Calculated properties

## one Ta atom on free-standing pristine monolayer 1H-MoS2, at 6% biaxial tension
RPBE on r2SCAN+rVV10 geometries results
remark: not checked against measurements; the top is a crossing of two electronic states; a trap on the path costs more to leave
permeation barrier across the sheet, referenced to the landing site: 1.33 eV

## rupture of the Si–N bond between SiF2 and NH in ring SiF2NH(SiH2NH) (cluster model of silicon nitride) by H2O in water, 3 further explicit waters, in pure water, associative path
PBE0-D3(BJ)/SMD//B3LYP-D4 results
remark: this method missed its lab check; ωB97M-V's Si-N barriers are far below those from measured etch rates
Gibbs energy of activation at 25 °C taken as the largest increase from the reactants or any preceding minimum: 29.0 kJ/mol
log10(k_Eyring/s⁻¹) per bond at 25 °C in pure water: 7.7

## bare Pd(111), Si atom (in C3H9Si; bonded to 3 C, and to Pd of the surface) of reacted SiHMe3 (split into C3H9Si (on Pd) and H (on Pd)), coverage 0.95 per nm²
r2SCAN+rVV10 results
remark: other products may be lower
length of the Si–C bond: 1.88 angstrom
Si–Pd bond length to the surface: 2.31 angstrom
height relative to the topmost heavy atom of the surface before adsorption: 2.4 angstrom

## hydroxylated α-Al2O3(0001), with 15.3 bridging OH per nm², reaction O-H* + Ni(acac)2 → O-Ni(acac)* + Hacac (first ligand exchange), 1.37 nm² cell
RPBE//r2SCAN+rVV10 results
remark: r2SCAN+rVV10 missed its lab check on barriers; a spin crossing wasn't calculated; a structure isn't fully relaxed
energy barrier measured from the adsorbed state: 1.63 eV
energetic span of the reaction path, desorption included (largest rise from any state to a later one): 2.18 eV

## F-43m phase of BAs with Si-for-B substitution at 3.12% of the B positions (doping level 1.1×10²¹ cm⁻³), periodic array of neutral dopants, at the undoped r2SCAN lattice, no spin-orbit coupling
TASK on r2SCAN geometries results
remark: the same calculation in HSE06 missed its lab check
calculated Eg(doped) − Eg(undoped), taken between host-like band edges: -0.076 eV

## wurtzite GaN, pair made of Sc at the Ga position and a N vacancy defect, charge +2, spin 1/2, about Cs symmetry, nucleus: Ga with 3 N at 1.88 to 1.89 Å, 3.35 Å from the atom with the most spin
DD-PBE0 on HSE06 geometries results
CQ(⁶⁹Ga): 91.2 MHz
atomic spin population (Voronoi partitioning): 0.117 electrons

## CH2CHCH(a) → CHCHCH(a) + H(a) on the Rh(100) facet
optB88-vdW//rev-vdW-DF2 results
remark: not checked against measurements
ΔE of reaction with adsorbates at infinite separation: -0.22 eV

## ordered Hf0.5Zr0.5O2 (Cmmm), Rh at the Hf position, with the pure elements as reservoirs
HSE06 hybrid DFT results
remark: a hybrid suits this metal reservoir poorly; not checked against measurements
ΔEf(q = -3) with the Fermi energy at the VBM: 19.31 eV

## amorphous oxide of In and Ga in the atomic ratio 2:1, O atom (bonded to 2 In and 1 Ga; 3.15 Å from the defect) at an O vacancy holding two H (charge +2; as one H on metal and a hydroxyl; the missing O was bonded to 1 In and 2 Ga; nearest metals Ga at 1.8 Å, Ga at 2.0 Å, In at 2.6 Å, In at 3.3 Å and In at 3.3 Å)
r2SCAN meta-GGA results
remark: not checked against measurements; a learned potential made the glass; includes a lasting rearrangement of the glass; without the cell's charged background, about 0.2 eV higher per unit of positive charge; with the core hole its sign may differ
O 1s binding energy shift in the initial-state approximation, relative to the O mean in the pristine film: 0.35 eV
defect-induced initial-state shift in the O 1s binding energy of the same atom: 0.15 eV

## reaction H2* → 2 H* on Ru(0001) precovered with 2.5 MeCp per nm², 1.59 nm² cell
optB88-vdW//rev-vdW-DF2 results
remark: not checked against measurements; an adsorbed state may be short-lived
ΔE of reaction with adsorbates at infinite separation: -0.80 eV

## a shorted capacitor of polar (Pca21) HfO2 (111) between Ru(0001) electrodes, 6 cation planes thick, hcp Ru strained to fit the film, abrupt single-domain model, polarization counted from cubic fluorite, with 1/2 H added for each outermost cation at its top interface
TASK on r2SCAN+rVV10 geometries results
remark: not checked against measurements
Δ[(φn,top + φn,bottom)/2] between polarization states (up − down): -0.16 eV

## silicon (100) surface (2×1) whose dimers each carry one hydrogen atom and one OH group, with all the groups on the same side of the row, S atom (in Cl2S, which has no bond to the surface; bonded to 2 Cl) of reacted SOCl2 (split into Cl2S (with no bond to the surface) and O (on Si)), coverage 0.85 per nm²
HSE06 ΔSCF on r2SCAN+rVV10 geometries results
remark: not checked against measurements; the surface is metastable, as it has a lower form; other products may be lower; less sure, as electrons probably drifted into a level that the hole pulls down; a charge-transfer final state, so the main line may lie higher
S 2p3/2 core-level binding energy shift ΔEB referenced to S coordinated by O and 2 Cl in the free SOCl2 molecule: -5.37 eV

## an As vacancy near the interface of Al2O3 on As-terminated GaAs(001), 3.6 Å into the GaAs from interface 1, the upper As-terminated (001) face of GaAs against Al2O3, at a site bonded to 4 Ga
HSE06 hybrid DFT results
remark: one site in one model; the defect moves or rebonds away from this site; not converged with the cell's size; this method missed its lab check
Hubbard U of the defect level, U_eff, with q = -1 as the middle charge state: 0.78 eV
Hubbard U of the defect level, U_eff, with q = -2 as the middle charge state: -0.30 eV

## amorphous Ga-Zn oxide (Ga:Zn = 5:1), Ga atom (neighbours O at 1.83, 1.86 and 2.02 Å; H at 1.95 Å; nearest metal Ga at 2.59 Å; 1.85 Å from the defect) with the most spin in its sphere at an O vacancy holding one H (charge 0; as H on metal; the missing O was bonded to 3 Ga; nearest metals Ga at 1.8 Å, Ga at 1.9 Å, Ga at 2.5 Å, Ga at 3.0 Å and Zn at 3.0 Å)
HSE06 on r2SCAN geometries results
remark: not checked against measurements; a learned potential made the glass; this method's Ga and In couplings were 30 to 70% too small in two measured radicals; the isotropic part lacks core polarization; this form is never the stable one in HSE06
isotropic ⁶⁹Ga hyperfine interaction A_iso: 1569 MHz
⁶⁹Ga principal hyperfine coupling (smallest in magnitude): 1496 MHz
⁶⁹Ga hyperfine coupling Ayy (intermediate-magnitude principal value): 1504 MHz
⁶⁹Ga hyperfine principal value (largest in magnitude): 1707 MHz

## extra O atom at an interstitial site near the amorphous HfO2/amorphous InGa3Zn2O8 interface, 0.7 Å into the amorphous HfO2 from interface 1, bonded to 2 O at charge +2, bonded to 2 Hf + 2 Zn at charge -2
TASK results
remark: one site in one model; one charge is only metastable; the glass itself may hold the carrier; not converged with the cell's size; the same calculation in HSE06 missed its lab check
+2/+1 trap level above the valence band edge of amorphous InGa3Zn2O8: 0.14 eV

## wurtzite AlN (P63mc), pair made of Ca at the Al position and a H interstitial defect, charge -1, spin 1/2, about Cs symmetry, nucleus: N with 4 Al at 1.90 to 1.94 Å, 2.29 Å from the atom with the most spin
PBEsol on HSE06 geometries results
remark: this charge is never the stable one
isotropic part of the nitrogen-14 hyperfine tensor: 8.98 MHz
¹⁴N anisotropic hyperfine constant b (A∥ = a + 2b): 3.10 MHz
CQ(¹⁴N): 0.15 MHz
atomic spin population (Voronoi partitioning): 0.060 electrons